First-principles data

Crystal; Space group; System; Method; Result
Fe3CoAl4 (104); P4/mmm, #123; -; learned potential, on a structure that it relaxed and DFT didn't; "adsorption energy of C by a learned potential, on a structure that it relaxed and DFT didn't 2.45 eV; adsorption energy of O by a learned potential, on a structure that it relaxed and DFT didn't -0.89 eV; adsorption energy of C less that of O by a learned potential, on a structure that it relaxed and DFT didn't 3.34 eV"
Co2FeGe; P4/mmm; (111) surface, slab: large; learned potential, on a structure that it relaxed and DFT didn't; "adsorption energy of C by a learned potential, on a structure that it relaxed and DFT didn't 2.43 eV; adsorption energy of O by a learned potential, on a structure that it relaxed and DFT didn't 0.03 eV; adsorption energy of C less that of O by a learned potential, on a structure that it relaxed and DFT didn't 2.399 eV"
L21 Co2NbAl (110); -; slab: large; learned potential, on a structure that it relaxed and DFT didn't; "adsorption energy of C by a learned potential, on a structure that it relaxed and DFT didn't 0.956 eV; adsorption energy of CH3 by a learned potential, on a structure that it relaxed and DFT didn't 0.10 eV; adsorption energy of C less that of CH3 by a learned potential, on a structure that it relaxed and DFT didn't 0.86 eV"